Computed values

La2ZrO5 [Cmcm], Y substituting for La, 1 in 8 by HSE06 → lattice constant a 4.195 Å, lattice constant b 11.87 Å, lattice constant c 11.14 Å, mean distance from the doped site to its 6 nearest neighbours 2.309 Å, change in volume per atom -1.485 %
ordered Ga₀.₇₅Al₀.₂₅P₀.₇₅As₀.₂₅ [Pmm2], Zn on the Al site (Zn_Al), on 1 of 4 sublattice sites by r2SCAN → lattice constant a 3.872 Å, lattice constant b 3.896 Å, lattice constant c 11.06 Å, mean distance from the doped site to its 4 nearest neighbours 2.391 Å, change in volume per atom -0.249 %